{"formula": "orthorhombic Pb6O10B3Br", "sg": "Pbcm, orthorhombic", "xc": "HSE06 hybrid DFT", "calculated smallest direct band-gap energy Eg,dir [eV]": 3.89}